Computed values

Task: estimate the r2SCAN result for strontium vanadium fluoride (SrVF6) (R-3m) (in the unit cell of BaVF6).
Answer: minimum optical phonon frequency ω_min at the Γ point (imaginary modes negative) -725.3 cm⁻¹